Computed values

According to PBEsol on HSE06 geometries, the N_O-N_O associate in periclase (magnesium oxide) (charge +1, spin 1/2, about D2h symmetry, nucleus: Mg with 5 O at 2.07 to 2.12 Å and 1 N at 2.25 Å, 2.25 Å from the atom with the most spin, mean of 4 alike) (remark: this charge is never the stable one; the isotropic part lacks core polarization) has an A_iso(²⁵Mg) of -8.97 MHz and an axial component b of the ²⁵Mg hyperfine tensor (A_∥ = A_iso + 2b) of -1.12 MHz.